Calculated properties

Q: What does DFT (PBEsol) give for v(Ga)^0 (site 3 of 3) in Ga7Te10 [R32] (34-atom cell)?
A: The theoretical maximum gap around the Fermi energy is 0.808 eV and the theoretical HOMO-LUMO gap is 0.000 eV.